First-principles data

θ-Al2O3 (space group No. 12), +1.12% shear strain between [100] and [010]
functional: WC
remark: doubtful: the differences between the cells may be largely numerical noise or rounding
electron effective mass m*: 0.38 m_0

CdI2-type SnSe2, +1.5% biaxial strain in the (10-10) plane
functional: HSE06+D3
cell parameter along the c axis: 6.517 Å
calculated density: 5.541 g cm⁻³
mean nearest-neighbour (NN) spacing: 2.689 Å
distance from tin to the closest atom in its first coordination shell: 2.689 Å
d_max from Sn to its first coordination shell: 2.715 Å
out-of-plane strain normal to (10-10): -0.458 %
measured: unstrained SnSe2 (CdI2 type (C6), P-3m1): c = 6.137 Å; unstrained SnSe2 (trigonal, P-3m1): density = 6.01 g/cm³

FeNi2B (space group No. 62)
functional: PBEsol+SOC
magnetic moment: 0.7 μB per atom

CrTl (space group No. 227)
functional: r2SCAN meta-GGA
remark: doubtful
max. atomic spin moment ms: 4.262 μB

CsNiO2 (space group No. 63), spins ferromagnetic
functional: WC
magnetic moment: 0.2 μB per atom

CsTiS2 (space group R3m)
functional: DFT (PBEsol)
remark: doubtful
N(E) within ~0.2 eV of EF: 0.667 states/eV per atom
Fermi-surface average of vF: 2.729 10⁵ m/s

C9H4Cl3IO (space group No. 2), at 6 GPa
functional: r²SCAN+D3(BJ)-ATM
orientationally averaged effective hole mass (harmonic average): 1.984 m_0

CsErCdTe3 (space group No. 63), +1.5% uniaxial strain along [001]
functional: DFT (PBEsol)
d_max from Cd to its first coordination shell: 2.832 Å
average lateral strain: -0.325 %

Hf2Co6B (space group No. 225), +1.5% biaxial strain in the (001) plane, other dimensions held
functional: SCAN
magnetic moment: 0.3 μB per atom

Co2NiAl (space group Fm-3m), -1.6% uniaxial strain along [111]
functional: BEEF-vdW
computed band-gap energy: 0.0 eV

As4GeS8 (space group F-43m)
functional: r2SCAN meta-GGA
formation energy: -0.1 eV/atom

Fe7Pd (space group I4/mmm)
functional: DFT (PBEsol)
calculated density: 8.803 g cm⁻³
mean nearest-neighbour (NN) spacing: 2.454 Å
unit-cell edge length a: 4.031 Å
cell parameter along the c axis: 11.55 Å
mean Pd-site bond distance (CN = 8): 2.520 Å